Calculated properties

crystal & space group & case & theory & density of states within about 0.2 eV of the Fermi level [states/eV per atom] & largest spin moment on one atom [μB] \\
\hline
MnNiAs & F-43m & (110) surface, 10.0 Å film & DFT (PBEsol) & 0.389 & 3.813 \\